{"compound": "Ca2CoNiN2", "space_group": "P4_2/mnm", "system": "C-for-N substitution, substitution level 1/8", "method": "r2SCAN meta-GGA", "ΔE_sub [eV]": 2.0}
{"compound": "Ca2TiPt3Si4", "space_group": "C222", "system": "Co substituting for Pt (4-fold site), 1 in 9", "method": "DFT (PBEsol)", "ΔE_sub [eV]": 1.8}